First-principles data

MgGaTiO4 (space group P4122) / r2SCAN+U / O 2p electron count per atom (filled states): 5.1 / occupied O 2p band center relative to the valence band maximum: -4.97 eV